Computed values

DFT (LDA) gives a sheet of orthorhombic O4Sn3Zn in Pmm2 (1 layer) (remark: doubtful: it relaxed to a cell whose proportions differ from the given one's by over 8%) an ionization potential (IP) of 4.99 eV.
DFT-PBEsol predicts that a sheet of ordered WTe0.75Se1.25 (remark: doubtful) has an ionization potential (IP) of 4.83 eV.
DFT (r2SCAN) predicts that a (11-20)-oriented surface of trigonal ordered In0.5Al0.5As in P3m1 (8.3 Å film) has an ionization potential (IP) of 5.53 eV.
WC gives a (010)-oriented surface of orthorhombic BaCsI3 in Pnma (10.5 Å film) an ionization potential (IP) of 5.54 eV.